Calculated properties

According to r2SCAN+SOC, hexagonal Au5Sr (No. 191) (remark: not checked against measurements) has a ρ₀λ product along a (constant mean free path approximation) of 19.9 ×10⁻¹⁶ Ω m², a (ρ₀λ)_c, constant mean free path of 9.50 ×10⁻¹⁶ Ω m² and a direction-averaged ρ₀λ product (constant mean free path approximation) of 14.6 ×10⁻¹⁶ Ω m².